## TiPt2Se6 (P-3m1)
GFN1-xTB (tight binding) results
N(E) within ~0.4 eV of E_F: 0.832 states/eV per atom